Computed values

1. Ti8CrBi2 in #71: DFT-r2SCAN absolute value of the nuclear quadrupole coupling constant of bismuth 105 MHz, position of the highest-frequency peak in the bismuth NQR spectrum 16.3 MHz
2. Mg8RuPd2 in #71: DFT-r2SCAN absolute value of the nuclear quadrupole coupling constant of palladium 64.7 MHz, position of the highest-frequency peak in the palladium NQR spectrum 17.2 MHz
3. Cs2RbPuO5 in #71: r2SCAN+U absolute value of the nuclear quadrupole coupling constant of rubidium 25.6 MHz, position of the highest-frequency peak in the rubidium NQR spectrum 12.9 MHz
4. GaGeAsS in #156: r2SCAN+rVV10 absolute value of the nuclear quadrupole coupling constant of germanium 18.2 MHz, position of the highest-frequency peak in the germanium NQR spectrum 3.03 MHz, EFG Vzz (As) -9.07 ×10²¹ V/m², electric field gradient asymmetry η at the arsenic nucleus 0.00, absolute value of the nuclear quadrupole coupling constant of arsenic 68.2 MHz, position of the highest-frequency peak in the arsenic NQR spectrum 34.1 MHz
5. Mg3Pd4Zn in #139: DFT-r2SCAN absolute value of the nuclear quadrupole coupling constant of zinc 3.02 MHz, position of the highest-frequency peak in the zinc NQR spectrum 0.905 MHz
6. HfTaB2 in #38: DFT-r2SCAN absolute value of the nuclear quadrupole coupling constant of tantalum 866 MHz, position of the highest-frequency peak in the tantalum NQR spectrum 184 MHz
7. ErVO4 in I41/amd: DFT-r2SCAN absolute value of the nuclear quadrupole coupling constant of oxygen 1.20 MHz, position of the highest-frequency peak in the oxygen NQR spectrum 0.330 MHz
8. C13H8BrNOS in #4: r2SCAN+rVV10 absolute value of the nuclear quadrupole coupling constant of nitrogen 3.54 MHz, position of the highest-frequency peak in the nitrogen NQR spectrum 3.12 MHz, EFG Vzz (S) -19.5 ×10²¹ V/m², electric field gradient asymmetry η at the sulfur nucleus 0.18, absolute value of the nuclear quadrupole coupling constant of sulfur 32.7 MHz, position of the highest-frequency peak in the sulfur NQR spectrum 16.4 MHz
9. Ca2Pd5In in #139: DFT-r2SCAN absolute value of the nuclear quadrupole coupling constant of indium 36.1 MHz, position of the highest-frequency peak in the indium NQR spectrum 6.02 MHz
10. In4GaSn4 in #10: DFT-r2SCAN absolute value of the nuclear quadrupole coupling constant of gallium 12.2 MHz, position of the highest-frequency peak in the gallium NQR spectrum 6.35 MHz
11. ZrZn2Sn in #123: DFT-r2SCAN absolute value of the nuclear quadrupole coupling constant of zinc 14.5 MHz, position of the highest-frequency peak in the zinc NQR spectrum 4.03 MHz, EFG Vzz (Sn) 19.1 ×10²¹ V/m², electric field gradient asymmetry η at the tin nucleus 0.00
12. CsNb3SBr7 in #14: r2SCAN+rVV10 absolute value of the nuclear quadrupole coupling constant of sulfur 6.32 MHz, position of the highest-frequency peak in the sulfur NQR spectrum 3.17 MHz
13. Y6Sb2Te3S in C2/m: r2SCAN+rVV10 absolute value of the nuclear quadrupole coupling constant of sulfur 3.00 MHz, position of the highest-frequency peak in the sulfur NQR spectrum 1.57 MHz
14. CoNiPt2 in #47: DFT-r2SCAN absolute value of the nuclear quadrupole coupling constant of nickel 12.2 MHz, position of the highest-frequency peak in the nickel NQR spectrum 6.11 MHz
15. Cs4Au2HI in Cmcm: r2SCAN+rVV10 absolute value of the nuclear quadrupole coupling constant of iodine 46.1 MHz, position of the highest-frequency peak in the iodine NQR spectrum 12.6 MHz
16. HfTi2AlN in Cmcm: DFT-r2SCAN absolute value of the nuclear quadrupole coupling constant of titanium 24.3 MHz, position of the highest-frequency peak in the titanium NQR spectrum 5.19 MHz, EFG Vzz (Al) 2.93 ×10²¹ V/m², electric field gradient asymmetry η at the aluminum nucleus 0.19, absolute value of the nuclear quadrupole coupling constant of aluminum 10.4 MHz, position of the highest-frequency peak in the aluminum NQR spectrum 3.09 MHz
17. KVO2(HPO4) in #61: DFT-r2SCAN absolute value of the nuclear quadrupole coupling constant of vanadium 7.19 MHz, position of the highest-frequency peak in the vanadium NQR spectrum 1.51 MHz, EFG Vzz (H) 2.17 ×10²¹ V/m², electric field gradient asymmetry η at the hydrogen nucleus 0.13, absolute value of the nuclear quadrupole coupling constant of hydrogen 0.150 MHz, position of the highest-frequency peak in the hydrogen NQR spectrum 0.117 MHz
18. Li4BiMnO6 in #5: r2SCAN+U absolute value of the nuclear quadrupole coupling constant of manganese 50.8 MHz, position of the highest-frequency peak in the manganese NQR spectrum 15.2 MHz
19. BiZnInS4 in #74: DFT-r2SCAN absolute value of the nuclear quadrupole coupling constant of zinc 0.801 MHz, position of the highest-frequency peak in the zinc NQR spectrum 0.217 MHz, EFG Vzz (In) -1.97 ×10²¹ V/m², electric field gradient asymmetry η at the indium nucleus 0.25, absolute value of the nuclear quadrupole coupling constant of indium 36.8 MHz, position of the highest-frequency peak in the indium NQR spectrum 6.11 MHz
20. TlAgNpCl6 in #163: r2SCAN+U absolute value of the nuclear quadrupole coupling constant of chlorine 10.5 MHz, position of the highest-frequency peak in the chlorine NQR spectrum 5.53 MHz
21. LaAu2Al in #166: DFT-r2SCAN absolute value of the nuclear quadrupole coupling constant of aluminum 5.46 MHz, position of the highest-frequency peak in the aluminum NQR spectrum 1.64 MHz
22. K2ThI2Br4 in #139: r2SCAN+rVV10 absolute value of the nuclear quadrupole coupling constant of thorium 1489 MHz, position of the highest-frequency peak in the thorium NQR spectrum 447 MHz, EFG Vzz (I) 2.59 ×10²¹ V/m², electric field gradient asymmetry η at the iodine nucleus 0.00, absolute value of the nuclear quadrupole coupling constant of iodine 43.1 MHz, position of the highest-frequency peak in the iodine NQR spectrum 12.9 MHz
23. CsHg2InBr8 in P-1: r2SCAN+rVV10 absolute value of the nuclear quadrupole coupling constant of indium 318 MHz, position of the highest-frequency peak in the indium NQR spectrum 53.0 MHz
24. BaNi2In3 in #63: DFT-r2SCAN absolute value of the nuclear quadrupole coupling constant of nickel 4.89 MHz, position of the highest-frequency peak in the nickel NQR spectrum 2.46 MHz